Calculated properties

the Ag-In compound Ag3In2 (No. 70) was studied in LDA (VWN), where its density of states within about 0.2 eV of the Fermi level equals 0.308 states/eV per atom.

tetragonal CHN (I4mm) (at 1 GPa) was studied in LDA, where its lowest optical phonon at the zone centre (negative if imaginary) equals 291.0 cm⁻¹.

Within PBEsol, the Ni-Cu-Al compound NiCu3Al (No. 107) is found to have a density of 7.879 g/cm³, a mean distance to the nearest neighbour of 2.464 Å, a lattice constant a of 2.948 Å, a lattice constant c of 13.40 Å and a mean distance from the Ni site to its 14 nearest neighbours of 2.621 Å.

Within MACE-MPA-0 (machine-learned potential), the Fe-Ni compound Fe7Ni3 (No. 12) is found to have a lowest optical phonon at the zone centre (negative if imaginary) of 93.92 cm⁻¹.

V2MoSi2 (P4/mbm) was studied in PBEsol, where its bulk modulus equals 214 GPa.

Within LDA, C16H30Si2 (No. 2) (at 2 GPa) is found to have a hole mass (harmonic mean over directions) of 2.801 m_e.

Ga3PAs2 (P-3m1) was studied in WC, where its density of states within about 0.2 eV of the Fermi level equals 0.480 states/eV per atom.

Within PBEsol, KPbTa2O6 (potassium lead tantalum oxide) (No. 225) (-2% uniaxial strain along [110]) is found to have a volume of 12.9 Å³/atom.

Li10GeP2S12 (P42mc) was studied in MACE-MPA-0 (machine-learned potential), where its volume equals 19.8 Å³/atom.

gadolinium cuprate (No. 139) was studied in HSE06, where its magnetic moment equals 1.99 μB/atom.

Within SevenNet-l3i5 (machine-learned potential), NbAu4 (I4/mmm) is found to have a shear modulus (Hill average) of 7.37 GPa, a Young's modulus (Hill average) of 21.77 GPa, an elastic constant C11 of 163.6 GPa, an elastic constant C12 of 159.6 GPa, an elastic constant C13 of 149.1 GPa and an elastic constant C33 of 173.7 GPa.

AlHgNO (No. 51) was studied in HSE06, where its calculated smallest direct gap equals 3.237 eV and its hole mass (harmonic mean over directions) equals 1.088 m_e.

magnesium tin nitride (No. 8) was studied in PBEsol (remark: doubtful), where its hole mass (harmonic mean over directions) equals 1.425 m_e.

Sn2Ge3SSe4 (R3m) was studied in r2SCAN, where its electron effective mass equals 0.29 m_e.

Within r2SCAN, SrSn2Sb2 (strontium tin antimonide) (No. 166) is found to have a formation energy of -0.49 eV/atom.

RbKLiSb (rubidium potassium lithium antimonide) (No. 187) was studied in SevenNet-l3i5 (machine-learned potential), where its volume equals 36.4 Å³/atom.